Calculated properties

Within r2SCAN+U, MnP2O7 (P-1) is found to have a nearest-neighbour bond length d(P–O) of 1.51 angstrom and a nearest-neighbour bond length d(Mn–O) of 1.87 angstrom.
Li2Mn(SO4)2 (P21/c) was studied in r2SCAN+U, where its nearest-neighbour bond length d(S–O) equals 1.47 angstrom, its nearest-neighbour bond length d(Li–O) equals 1.92 angstrom and its nearest-neighbour bond length d(Mn–O) equals 2.13 angstrom.
Within r²SCAN, BaHfAs₂O₈ (C2/m) is found to have a nearest-neighbour bond length d(As–O) of 1.66 angstrom, a nearest-neighbour bond length d(Hf–O) of 2.03 angstrom and a nearest-neighbour bond length d(Ba–O) of 2.79 angstrom.
Within r²SCAN, L12 Cu₃Pd (Pm3̄m) is found to have a nearest-neighbour bond length d(Pd–Cu) of 2.60 angstrom.
Mo₃FeS₄ (P1̄) was studied in r²SCAN, where its nearest-neighbour bond length d(Fe–S) equals 2.36 angstrom and its nearest-neighbour bond length d(Mo–S) equals 2.41 angstrom.
CeTeCl (P4/nmm) was studied in r2SCAN+rVV10, where its nearest-neighbour bond length d(Ce–Cl) equals 2.99 angstrom and its nearest-neighbour bond length d(Ce–Te) equals 3.27 angstrom.
BaAsS₂ (P2₁/c) was studied in r2SCAN+rVV10, where its nearest-neighbour bond length d(As–S) equals 2.24 angstrom and its nearest-neighbour bond length d(Ba–S) equals 3.10 angstrom.
AsTeSe (C2/m) was studied in r2SCAN+rVV10, where its nearest-neighbour bond length d(As–Se) equals 2.37 angstrom and its minimum Te–Te interatomic distance equals 2.76 angstrom.
Within r²SCAN, NiCeGe (P6₃/mmc) is found to have a nearest-neighbour bond length d(Ni–Ge) of 2.41 angstrom and a nearest-neighbour bond length d(Ce–Ni) of 3.07 angstrom.
Ti3O5 (C2/m) was studied in r2SCAN+U, where its nearest-neighbour bond length d(Ti–O) equals 1.81 angstrom.
Within r²SCAN, Cu₂PO₄F (C2/c) is found to have a nearest-neighbour bond length d(P–O) of 1.53 angstrom, a nearest-neighbour bond length d(Cu–O) of 1.90 angstrom and a nearest-neighbour bond length d(Cu–F) of 1.94 angstrom.
BeZn₃Se₄ (P4̄3m) was studied in r²SCAN, where its nearest-neighbour bond length d(Be–Se) equals 2.27 angstrom and its nearest-neighbour bond length d(Zn–Se) equals 2.44 angstrom.
ZnTm₂S₄ (Pnma) was studied in r²SCAN, where its nearest-neighbour bond length d(Zn–S) equals 2.28 angstrom and its nearest-neighbour bond length d(Tm–S) equals 2.67 angstrom.
Within r²SCAN, PdCaBa₃O₆ (R3̄c) is found to have a nearest-neighbour bond length d(Pd–O) of 2.06 angstrom, a nearest-neighbour bond length d(Ca–O) of 2.35 angstrom and a nearest-neighbour bond length d(Ba–O) of 2.69 angstrom.
Within r²SCAN, pyrochlore neodymium zirconate is found to have a nearest-neighbour bond length d(Zr–O) of 2.10 angstrom and a nearest-neighbour bond length d(Nd–O) of 2.32 angstrom.
Within r²SCAN, AlCdLa₃S₇ (P6₃) is found to have a nearest-neighbour bond length d(Al–S) of 2.23 angstrom, a nearest-neighbour bond length d(Cd–S) of 2.66 angstrom and a nearest-neighbour bond length d(La–S) of 2.87 angstrom.
Within r2SCAN+U, LuWO4 (I41/a) is found to have a nearest-neighbour bond length d(W–O) of 1.87 angstrom and a nearest-neighbour bond length d(Lu–O) of 2.25 angstrom.
Within r²SCAN, LiGaS₂ (lithium gallium sulfide) (Pna2₁) is found to have a nearest-neighbour bond length d(Ga–S) of 2.27 angstrom and a nearest-neighbour bond length d(Li–S) of 2.42 angstrom.
Within r2SCAN+U+rVV10, Tl₂Ni(H₂P₂O₇)₂·2H₂O (P1̄) is found to have a nearest-neighbour bond length d(H–O) of 0.98 angstrom, a nearest-neighbour bond length d(P–O) of 1.50 angstrom, a nearest-neighbour bond length d(Ni–O) of 2.04 angstrom and a nearest-neighbour bond length d(Tl–O) of 2.82 angstrom.
Within r2SCAN+rVV10, MgHo₂Se₄ (Fd3̄m) is found to have a nearest-neighbour bond length d(Mg–Se) of 2.59 angstrom and a nearest-neighbour bond length d(Ho–Se) of 2.83 angstrom.
double perovskite MgLaNaTeO₆ was studied in r²SCAN, where its nearest-neighbour bond length d(Te–O) equals 1.86 angstrom, its nearest-neighbour bond length d(Mg–O) equals 1.98 angstrom, its nearest-neighbour bond length d(Na–O) equals 2.41 angstrom and its nearest-neighbour bond length d(La–O) equals 2.44 angstrom.
Within r²SCAN, NaS₂ (sodium tetrasulfide) (I4̄2d) is found to have a minimum S–S interatomic distance of 2.06 angstrom and a nearest-neighbour bond length d(Na–S) of 2.83 angstrom.
PtBaGeO₆ (P312) was studied in r²SCAN, where its nearest-neighbour bond length d(Ge–O) equals 1.90 angstrom, its nearest-neighbour bond length d(Pt–O) equals 1.95 angstrom and its nearest-neighbour bond length d(Ba–O) equals 2.68 angstrom.
AlB2-type vanadium diboride was studied in r²SCAN, where its minimum B–B interatomic distance equals 1.72 angstrom and its nearest-neighbour bond length d(V–B) equals 2.29 angstrom.
HoSeO₃F (P2₁/c) was studied in r²SCAN, where its nearest-neighbour bond length d(Se–O) equals 1.68 angstrom and its nearest-neighbour bond length d(Ho–F) equals 2.18 angstrom.
Within r²SCAN, LiBiPd2O4 (P4/nmm) is found to have a nearest-neighbour bond length d(Li–O) of 1.94 angstrom, a nearest-neighbour bond length d(Pd–O) of 2.02 angstrom and a nearest-neighbour bond length d(Bi–O) of 2.23 angstrom.
CsMgCl₃ (cesium magnesium trichloride) (P6₃/mmc) was studied in r2SCAN+rVV10, where its nearest-neighbour bond length d(Mg–Cl) equals 2.49 angstrom and its nearest-neighbour bond length d(Cs–Cl) equals 3.60 angstrom.
Within r²SCAN, Ru₃TiBa₄O₁₂ (R3̄m) is found to have a nearest-neighbour bond length d(Ti–O) of 1.98 angstrom, a nearest-neighbour bond length d(Ru–O) of 1.99 angstrom and a nearest-neighbour bond length d(Ba–O) of 2.82 angstrom.
Rb2CuTaSe4 (Fddd) was studied in r2SCAN+rVV10, where its nearest-neighbour bond length d(Ta–Se) equals 2.41 angstrom, its nearest-neighbour bond length d(Cu–Se) equals 2.44 angstrom and its nearest-neighbour bond length d(Rb–Se) equals 3.53 angstrom.
Sn₅Se₇ (C2/m) was studied in r2SCAN+rVV10, where its nearest-neighbour bond length d(Sn–Se) equals 2.69 angstrom.
Within r2SCAN+U, double perovskite OsFeCa₂O₆ is found to have a nearest-neighbour bond length d(Os–O) of 1.96 angstrom, a nearest-neighbour bond length d(Fe–O) of 2.01 angstrom and a nearest-neighbour bond length d(Ca–O) of 2.31 angstrom.
W₂Te₃Se (Pm) was studied in r2SCAN+rVV10, where its nearest-neighbour bond length d(W–Se) equals 2.52 angstrom and its nearest-neighbour bond length d(W–Te) equals 2.69 angstrom.